Task: estimate the LAK on r2SCAN geometries result for an O atom (bonded to 1 In and 2 Ga at 1.83 to 2.18 Å) (the higher in coupling of 2 such) in amorphous phase of In-Ga-Zn-O with 2:3:1 cation stoichiometry (sample 7, generated by quenching, no defect introduced) (remark: such values missed their lab check; a learned potential made the glass).
Answer: C_Q(¹⁷O) 3.80 MHz

Task: estimate the LAK on r2SCAN geometries result for an O atom (neighbours Ga at 1.86 Å (which has 3 O), Ga at 1.91 Å (4 O), Zn at 1.98 Å (4 O); 2.84 Å from the defect) at an O vacancy holding one H (charge -1; as H on metal; the missing O was bonded to 1 Ga and 3 Zn; nearest metals Ga at 1.8 Å, Zn at 2.6 Å, Zn at 2.6 Å, Zn at 2.7 Å and Ga at 2.8 Å) in amorphous Ga-Zn oxide (Ga:Zn = 1:1) (remark: such values missed their lab check; a learned potential made the glass; metals trap two of the electrons; includes a lasting rearrangement of the glass).
Answer: C_Q(¹⁷O) 5.36 MHz and η (EFG) 0.50

Q: What does r²SCAN give for an O atom (bonded to 1 In, 1 Ga and 1 Zn; to 2 In, 1 Ga and 1 Zn without the defect; 1.80 Å from the defect) at interstitial H (charge -1; as a hydroxyl; nearest metals Ga at 2.4 Å, In at 2.5 Å, Ga at 2.5 Å, Zn at 2.6 Å and Zn at 2.6 Å) in amorphous phase of In-Ga-Zn-O with 5:1:6 cation stoichiometry (remark: such values missed their lab check; a learned potential made the glass; it may ionize in a larger cell; metals trap two of the electrons, and in HSE06 such forms are almost never as stable as charge +1; includes a lasting rearrangement of the glass)?
A: The C_Q(¹⁷O) is 3.38 MHz and the η (EFG) is 0.14.

Task: estimate the HSE06 on r2SCAN geometries result for an O atom (bonded to 1 In and 2 Zn; to 2 In and 2 Zn without the defect; 2.71 Å from the defect) at an O vacancy with one H 3.5 Å away (charge -1; as H on metal; the missing O was bonded to 3 In and 1 Zn; the metals nearest to the vacant site are In at 1.9 Å, In at 2.2 Å, In at 2.2 Å, In at 2.4 Å and Zn at 2.9 Å) in amorphous In-Ga-Zn oxide (In:Ga:Zn = 4:2:3) (remark: such values missed their lab check; a learned potential made the glass; it may ionize in a larger cell; metals trap two of the electrons, and in HSE06 such forms are almost never as stable as charge +1).
Answer: C_Q(¹⁷O) 4.01 MHz

Task: estimate the HSE06 on r2SCAN geometries result for an O atom (bonded to 3 Ga; 3.21 Å from the defect) at an O vacancy (charge 0; the missing O was bonded to 1 In, 2 Ga and 1 Zn; nearest metals Ga at 1.5 Å, Zn at 1.7 Å, Ga at 2.3 Å, In at 2.3 Å and Ga at 3.5 Å) in amorphous phase of In-Ga-Zn-O with 1:4:1 cation stoichiometry (remark: such values missed their lab check; a learned potential made the glass).
Answer: C_Q(¹⁷O) 6.37 MHz

Q: What does LAK on r2SCAN geometries give for an O atom (bonded to 3 In and 1 Zn at 2.04 to 2.21 Å) in amorphous phase of In-Ga-Zn-O with 5:1:3 cation stoichiometry (sample 6, generated by quenching, no defect introduced) (remark: such values missed their lab check; a learned potential made the glass)?
A: The C_Q(¹⁷O) is 1.77 MHz.

Task: estimate the LAK on r2SCAN geometries result for an O atom (of a hydroxyl; neighbours Zn at 1.95 Å (which has 4 O), Zn at 1.95 Å (4 O), In at 2.64 Å (4 O); H at 0.979 Å; 0.98 Å from the defect) at interstitial H (charge -1; as a hydroxyl; nearest metals Zn at 2.3 Å, Zn at 2.4 Å, Ga at 2.6 Å, Zn at 2.8 Å and Ga at 3.1 Å) in amorphous In-Ga-Zn oxide (In:Ga:Zn = 1:2:1) (remark: such values missed their lab check; a learned potential made the glass; metals trap two of the electrons, and in HSE06 such forms are almost never as stable as charge +1; the sign means little, as η is near 1).
Answer: C_Q(¹⁷O) 5.81 MHz and η (EFG) 0.92

Q: What does LAK on r2SCAN geometries give for an O atom (bonded to 2 Ga and 1 Zn; 2.27 Å from the defect) at interstitial H (charge -1; as a hydroxyl; nearest metals Ga at 2.4 Å, Ga at 2.6 Å, Zn at 2.7 Å, Ga at 3.0 Å and Ga at 3.2 Å) in amorphous ternary oxide containing gallium and zinc in a mole ratio of 5 to 1 (remark: such values missed their lab check; a learned potential made the glass; metals trap two of the electrons; includes a lasting rearrangement of the glass)?
A: The C_Q(¹⁷O) is 5.35 MHz.

Task: estimate the HSE06 on r2SCAN geometries result for an O atom (bonded to 1 In and 2 Ga; 3.97 Å from the defect) at interstitial H (charge +1; as a hydroxyl; nearest metals Ga at 2.3 Å, Ga at 2.5 Å, In at 2.7 Å, In at 2.8 Å and Ga at 3.3 Å) in amorphous ternary oxide containing indium and gallium in a mole ratio of 1 to 1 (remark: such values missed their lab check; a learned potential made the glass; includes a lasting rearrangement of the glass).
Answer: C_Q(¹⁷O) 5.64 MHz

Q: What does LAK on r2SCAN geometries give for an O atom (bonded to 2 Ga and 1 Zn; 3.74 Å from the defect) at interstitial H (charge +1; as a hydroxyl; nearest metals Zn at 2.2 Å, Zn at 2.4 Å, Ga at 2.4 Å, In at 2.7 Å and Zn at 2.8 Å) in amorphous phase of In-Ga-Zn-O with 1:3:6 cation stoichiometry (remark: such values missed their lab check; a learned potential made the glass)?
A: The C_Q(¹⁷O) is 3.58 MHz.

Q: What does LAK on r2SCAN geometries give for an O atom (bonded to 1 Ga and 3 Zn; 3.29 Å from the defect) at an O vacancy holding one H (charge -1; as H on metal; the missing O was bonded to 2 Ga and 1 Zn; nearest metals Zn at 1.8 Å, Ga at 1.9 Å, Ga at 2.1 Å, Zn at 2.7 Å and Ga at 3.4 Å) in amorphous ternary oxide containing gallium and zinc in a mole ratio of 1 to 2 (remark: such values missed their lab check; a learned potential made the glass; metals trap two of the electrons, and in HSE06 such forms are almost never as stable as charge +1)?
A: The C_Q(¹⁷O) is -2.71 MHz.

Task: estimate the LAK on r2SCAN geometries result for an O atom (bonded to 3 In and 1 Ga at 1.93 to 2.28 Å) in amorphous phase of In-Ga-Zn-O with 4:1:1 cation stoichiometry (sample 6, generated by quenching, no defect introduced) (remark: such values missed their lab check; a learned potential made the glass; the sign means little, as η is near 1).
Answer: C_Q(¹⁷O) -2.16 MHz

Task: estimate the r²SCAN result for an O atom (neighbours In at 2.06 Å (which has 4 O), In at 2.15 Å (6 O), In at 2.29 Å (6 O); 2.64 Å from the defect) at interstitial H (charge -1; as H on metal; nearest metals Zn at 1.8 Å, In at 2.0 Å, In at 2.1 Å, Zn at 2.9 Å and Zn at 2.9 Å) in amorphous ternary oxide containing indium and zinc in a mole ratio of 1 to 2 (remark: such values missed their lab check; a learned potential made the glass; usually not the lowest form at this charge; includes a lasting rearrangement of the glass).
Answer: C_Q(¹⁷O) 4.85 MHz and η (EFG) 0.47

Q: What does HSE06 on r2SCAN geometries give for an O atom (bonded to 4 Zn; 3.79 Å from the defect) at interstitial H (charge +1; as a hydroxyl; nearest metals Zn at 2.3 Å, Zn at 2.4 Å, Zn at 2.8 Å, Zn at 2.8 Å and Zn at 2.8 Å) in amorphous ternary oxide containing indium and zinc in a mole ratio of 1 to 5 (remark: such values missed their lab check; a learned potential made the glass)?
A: The C_Q(¹⁷O) is 1.98 MHz.

Q: What does HSE06 on r2SCAN geometries give for an O atom (bonded to 3 In; 2.72 Å from the defect) at interstitial H (charge -1; as H on metal; nearest metals In at 1.9 Å, In at 2.0 Å, In at 2.8 Å, In at 3.3 Å and In at 3.6 Å) in amorphous-phase In2O3 (remark: such values missed their lab check; a learned potential made the glass; usually not the lowest form at this charge)?
A: The C_Q(¹⁷O) is 5.62 MHz.

Q: What does HSE06 on r2SCAN geometries give for an O atom (bonded to 1 In and 2 Ga; 3.92 Å from the defect) at an O vacancy holding one H (charge -1; as H on metal; the missing O was bonded to 1 In and 2 Ga; nearest metals Ga at 1.3 Å, Ga at 1.8 Å, In at 2.4 Å, Ga at 3.1 Å and Ga at 3.6 Å) in amorphous In-Ga oxide (In:Ga = 1:5) (remark: such values missed their lab check; a learned potential made the glass; the structure isn't a minimum in HSE06; it may ionize in a larger cell; metals trap two of the electrons, and in HSE06 such forms are almost never as stable as charge +1)?
A: The C_Q(¹⁷O) is 5.40 MHz.

Q: What does LAK on r2SCAN geometries give for an O atom (bonded to 2 Ga and 1 Zn; 2.95 Å from the defect) at an O vacancy holding one H (charge -1; as H on metal; the missing O was bonded to 3 Ga; nearest metals Ga at 1.6 Å, Ga at 1.7 Å, Ga at 2.2 Å, Zn at 3.3 Å and Ga at 3.5 Å) in amorphous Ga-Zn oxide (Ga:Zn = 2:1) (remark: such values missed their lab check; a learned potential made the glass; metals trap two of the electrons; the sign means little, as η is near 1)?
A: The C_Q(¹⁷O) is -5.27 MHz.

Task: estimate the LAK on r2SCAN geometries result for an O atom (bonded to 1 Ga and 3 Zn; 3.28 Å from the defect) at an O vacancy (charge 0; the missing O was bonded to 3 Zn; nearest metals Zn at 1.6 Å, Zn at 1.7 Å, Zn at 2.1 Å, Zn at 3.0 Å and Zn at 3.0 Å) in amorphous phase of In-Ga-Zn-O with 1:1:4 cation stoichiometry (remark: such values missed their lab check; a learned potential made the glass).
Answer: C_Q(¹⁷O) 3.41 MHz

Task: estimate the HSE06 on r2SCAN geometries result for an O atom (of a hydroxyl; neighbours Ga at 1.90 Å (which has 4 O), Zn at 2.00 Å (5 O); H at 1.000 Å; 1.0 Å from the defect) at interstitial H (charge +1; as a hydroxyl; nearest metals Ga at 2.2 Å, Ga at 2.4 Å, Zn at 2.5 Å, In at 3.0 Å and In at 3.0 Å) in amorphous phase of In-Ga-Zn-O with 3:2:1 cation stoichiometry (remark: such values missed their lab check; a learned potential made the glass).
Answer: C_Q(¹⁷O) 6.04 MHz and η (EFG) 0.46

Q: What does LAK on r2SCAN geometries give for an O atom (bonded to 4 In; 3.98 Å from the defect) at an O vacancy with one H 2.5 Å away (charge -1; as H on metal; the missing O was bonded to 2 In and 2 Zn; the metals nearest to the vacant site are In at 1.7 Å, Zn at 1.8 Å, In at 2.1 Å, Zn at 2.3 Å and Ga at 3.4 Å) in underdense amorphous InGaZnO4 of density 5.24 g/cm³ (remark: such values missed their lab check; a learned potential made the glass; it may ionize in a larger cell; metals trap two of the electrons, and in HSE06 such forms are almost never as stable as charge +1)?
A: The C_Q(¹⁷O) is -2.17 MHz.

Q: What does HSE06 on r2SCAN geometries give for an O atom (bonded to 4 Zn; 4.00 Å from the defect) at interstitial H (charge +1; as a hydroxyl; nearest metals Zn at 2.3 Å, Zn at 2.4 Å, In at 2.7 Å, Zn at 2.9 Å and Zn at 3.2 Å) in amorphous In-Zn oxide (In:Zn = 1:3) (remark: such values missed their lab check; a learned potential made the glass; includes a lasting rearrangement of the glass)?
A: The C_Q(¹⁷O) is -1.82 MHz.

Task: estimate the HSE06 on r2SCAN geometries result for an O atom (bonded to 2 In and 1 Ga; 3.53 Å from the defect) at interstitial H (charge -1; as H on metal; nearest metals Ga at 1.7 Å, In at 1.9 Å, Ga at 3.0 Å, In at 3.2 Å and In at 3.4 Å) in amorphous ternary oxide containing indium and gallium in a mole ratio of 2 to 1 (remark: such values missed their lab check; a learned potential made the glass; the structure isn't a minimum in HSE06; usually not the lowest form at this charge).
Answer: C_Q(¹⁷O) 4.89 MHz

Task: estimate the LAK on r2SCAN geometries result for an O atom (bonded to 1 Ga and 2 Zn; 3.51 Å from the defect) at an O vacancy (charge 0; the missing O was bonded to 1 In, 1 Ga and 2 Zn; nearest metals Zn at 1.8 Å, In at 1.9 Å, Zn at 1.9 Å, Ga at 2.5 Å and Zn at 3.4 Å) in amorphous phase of In-Ga-Zn-O with 1:1:2 cation stoichiometry (remark: such values missed their lab check; a learned potential made the glass).
Answer: C_Q(¹⁷O) 4.01 MHz

Q: What does r2SCAN with semicore states give for an O atom (bonded to 2 In and 1 Ga at 1.89 to 2.18 Å) in amorphous phase of In-Ga-Zn-O with 3:1:1 cation stoichiometry (sample 5, generated by quenching, no defect introduced) (remark: such values missed their lab check; a learned potential made the glass)?
A: The C_Q(¹⁷O) is 3.56 MHz.